Within HSE, AgLiO$_{4}$Sr$_{2}$ (No. 123) (uniaxial strain ε = -1.5% along [001]) is found to have a mean atomic volume of 13.6 Å³ per atom.

Ag2ZnIn (Cmmm) was studied in MACE-MPA-0 (machine-learned potential), where its mean atomic volume equals 18.7 Å³ per atom.

Within r2SCAN+SOC, ScHfMo4 (F-43m) (at 10 GPa) is found to have a mean atomic volume of 17.1 Å³ per atom.

ordered In$_{0.5}$Al$_{0.5}$Sb (No. 160) ((0001) biaxial strain, ε = -0.75%) was studied in GGA-PBEsol, where its mean atomic volume equals 31.4 Å³ per atom.

AlAs$_{3}$Ga$_{3}$P (No. 25) ((001) biaxial strain, ε = +1.5%) was studied in GGA-PBEsol, where its mean atomic volume equals 22.4 Å³ per atom.

Within GGA-PBEsol, InPPt$_{5}$ (No. 123) is found to have a mean atomic volume of 15.5 Å³ per atom.

LaSSeTl (No. 187) was studied in r²SCAN, where its mean atomic volume equals 30.9 Å³ per atom.

CdHg$_{4}$SSe$_{4}$ (No. 44) was studied in PET-OMAD-S (machine-learned potential), where its mean atomic volume equals 27.9 Å³ per atom.